Compound & Symmetry & Case & Method & Remark & Result \\
\hline
(100)-oriented ScLuO$_3$ surface & Pnma & 5.6 Å film & r2SCAN & - & electron affinity χ 2.58 eV \\
Ru$_3$TiO$_8$ & P2/m & neutral missing oxygen atom (site 2 of 4), 48-atom cell, from the pure elements & SevenNet-0 (machine-learned potential) & - & energy of formation 2.96 eV \\
(100)-oriented Pd$_3$AsSe surface & C2/m & 15.3 Å film & PBEsol & - & DOS within ~0.2 eV of E$_F$ 0.495 states/eV per atom \\
(100)-oriented Zr$_2$Ti$_3$C$_2$N$_3$ surface & C2/m & 13.5 Å film & vdW-DF-cx & - & DOS within ~0.2 eV of E$_F$ 0.372 states/eV per atom \\
BSF & P21/m & Se substituting for S, 1 in 16 & r2SCAN+D3(BJ) & - & substitutional energy 0.71 eV \\
Sn$_3$Pt$_2$RhLa$_3$ & P31m & neutral missing tin atom, 27-atom cell, from the pure elements & PET-OMAD-S (machine-learned potential) & - & energy of formation 1.97 eV \\
(010)-oriented Al$_5$Co$_6$Ge surface & Cmmm & 12.0 Å film & r2SCAN & - & total magnetic moment per atom 0.17 μB per atom \\
MoPt2SiGe2 & Pmc21 & - & PBEsol & - & DOS within ~0.4 eV of E$_F$ 0.242 states/eV per atom; VRH shear modulus G 86.22 GPa; Young's modulus (Voigt–Reuss–Hill average) 225.1 GPa; ν$_{VRH}$ 0.305; aggregate compressional wave velocity V$_P$ 5.085 km s⁻¹; v$_t$ (polycrystal) 2.691 km s⁻¹ \\
HgCs$_2$F$_4$ & I4/mmm & - & N12-SX & - & computed E$_g$ 3.55 eV \\
TbB12 & Fm-3m & - & LDA+U & doubtful: differences from other cells or methods may come from unequal k-meshes, smearings or other settings & spin polarization near the Fermi level -73.01 % \\
(110)-oriented PbCa surface & P4/mmm & 20.1 Å film & r2SCAN & - & DOS within ~0.2 eV of E$_F$ 0.460 states/eV per atom \\
Sr2O5I & C2 & (001) surface, 11.3 Å film & r2SCAN & - & DOS within ~0.2 eV of E$_F$ 0.479 states/eV per atom \\